Calculated properties

Q: What does HISS give for missing O atom with 2 H atoms added, near the boundary of amorphous La2O3 on amorphous SiO2 (1.8 Å into the amorphous La2O3 from interface 1) (remark: one site in one model; shallow levels aren't counted; the passivant doesn't stay bonded at the defect; the defect moves or rebonds away from this site; includes a wider rearrangement of the stack; a stable charge may be missing; its depth differs with its charge)?
A: The stable charge state at the VBM of amorphous La2O3 is 4 e and the charge state of lowest formation energy at the conduction band minimum of amorphous La2O3 is 0.00 e.

Q: What does DFT (r2SCAN) give for Nb-substituted α-Ga2O3 (R-3c) ([Nb] = 2.6×10²¹ cm⁻³, 6.25% of Ga sites) (periodic array of neutral dopants, at the undoped r2SCAN lattice, no spin-orbit coupling) (remark: the same calculation in HSE06 missed its lab check; dopant states pin the Fermi level, so the carrier count is an estimate)?
A: The free-carrier optical mass for light polarised along c (rigid-band host, equal electron concentration) is 0.283 m_e and the optical effective mass perpendicular to the c axis (undoped host, rigid bands, same electron concentration) is 0.274 m_e.

Task: estimate the rev-vdW-DF2 on r2SCAN+rVV10 geometries result for one O2 molecule on free-standing graphene with a six-atom hole (one ring) (remark: r2SCAN+rVV10 missed its lab check on the few such cases measured; one such state, which may not be the lowest).
Answer: dissociative adsorption energy E_ads,diss, referenced to the gas-phase molecule -9.82 eV

Task: estimate the hybrid DFT (HSE06) result for a Si vacancy (V_Si) near the interface of a coherent Si0.5Ge0.5 film on Si(001) (7.5 Å into the Si from interface 1, at a site bonded to 4 Si) (remark: one site in one model; one charge is only metastable; this method missed its lab check).
Answer: Et − Ev (+1/0), Si 0.15 eV and energy from the +1/0 defect level up to the conduction band minimum of silicon 0.98 eV

Q: What does harmonic transition-state theory on r2SCAN+rVV10//rev-vdW-DF2 give for the reaction Ir(hfac)(CO)2* + O* → Ir(CF3C(O)CC(CF3)O)(CO)2* + OH* on Ir(211) precovered with 5.5 O per nm² (1.82 nm² cell, hfac: hexafluoroacetylacetonate) (remark: the same calculation in rev-vdW-DF2 missed its lab check on clean surfaces' barriers; the layer rearranges into a higher form than its reference, and a lower one may exist; the search may have missed a lower arrangement of the layer; may be too fast, as any rise to the separated fragments isn't counted)?
A: The common logarithm of the rate constant of the forward reaction in s⁻¹ per site, at 200 °C and unit coverages is 2.4, the common logarithm of the rate constant of the forward reaction in s⁻¹ per site, at 300 °C and unit coverages is 4.3 and the common logarithm of the rate constant of the forward reaction in s⁻¹ per site, at 400 °C and unit coverages is 5.7.

Task: estimate the rev-vdW-DF2 result for the band of the symmetric N-H stretch of NH2 bonded to Hf (the higher in wavenumber of 2 such; one mode per cell) at the reacting site before the step N-HfCl(NH2)2* + NH3 → N-Hf(NH2)3* + HCl (earlier: HfCl4 binds at N-H and loses Cl as HCl, then NH3 replaces the grafted group's Cl with NH2, releasing HCl (twice)) on β-Si3N4(0001) surface terminated with 6.0 NH2 and 6.0 NH per nm² (1.5 nm² cell).
Answer: average length of the bonds undergoing the stretching vibration 1.022 Å

Q: What does rev-vdW-DF2 give for a 5-layer stack of InSe in AbbA BccB CaaC BccB CaaC stacking (sites lettered from the bottom, anions in capitals) (remark: not checked against measurements)?
A: The a (fixed at the monolayer value) is 4.035 Å, the electrostatic potential of the top vacuum region relative to the bottom one is -12.8 mV and the out-of-plane 2D polarization (positive upward) is -0.113 pC/m.

Q: What does rev-vdW-DF2//r2SCAN+rVV10 give for the reaction Al* + 3 F* + H2O(g) → AlF2(OH)(g) + HF(g) at the added Al atom (originally bonded to 5 F) on defective α-AlF3(01-12) surface with one AlF3 added as an ad-unit (1.92 nm² cell) (remark: r2SCAN+rVV10 missed its lab check on which materials etch)?
A: The overall reaction energy per removed atom is 3.29 eV.